| Formula | System | Functional | Atoms-in-molecules (AIM) charge of the reacting W atom at the transition state [e] | Atoms-in-molecules (AIM) charge of the reacting Si atom at the transition state [e] | Atoms-in-molecules (AIM) charge of the reacting H atom at the transition state [e] |
|---|---|---|---|---|---|
| bare W(110) | reaction SiH3(NSi2H6) → SiH2(NSi2H6)* + H* at a full inhibitor layer of (dimethylamino)trimethylsilane (bound by SiMe3(NMe2) → SiC5H14N* + ½ H2; 2.0 per nm²), less one molecule per cell,, 1.48 nm² cell | r2SCAN+rVV10 | 0.18 | 1.77 | -0.38 |